Formula & Theory & Remark & Nearest surface Mo distance from adsorbate Al [angstrom] & Nearest surface Mo distance from adsorbate H [angstrom] & Adsorbate Al–F bond length [angstrom] & Longest intra-adsorbate Al-H bond length [angstrom] \\
\hline
AlH2F adsorbed on Mo(110) & rev-vdW-DF2 & some starts fell apart, so it may be short-lived & 2.64 & 1.82 & 1.66 & 1.85 \\